First-principles data

r2SCAN+rVV10 run on ZnTe in F-43m, Zr on Zn's site (remark: the spin is unsure) finished: m_loc(Zr), q = -1, PAW-sphere projection = 1.33 μ_B